DFT results

Compound & Symmetry & Case & Theory & Remark & Substitutional energy [eV] \\
\hline
In1 Sc1 Zr4 & C2/m & niobium replacing scandium (Nb_Sc), 1 out of 6 & DFT-HSE06 & - & 0.92 \\
Au5 Mg1 Sr1 & I-4m2 & lead replacing magnesium (Pb_Mg), 1 out of 4 & PET-MAD-S 1.6 (machine-learned potential) & - & 1.44 \\
paramontroseite VO2 & - & calcium replacing vanadium (Ca_V), 1 out of 8 & SOGGA & doubtful: it includes the strain energy of another functional's geometry & -0.42 \\
Al1 Mn1 & Pm-3m & silver replacing aluminum (Ag_Al), 1 out of 16 & BEEF-vdW & doubtful: it includes the strain energy of another functional's geometry & 1.55 \\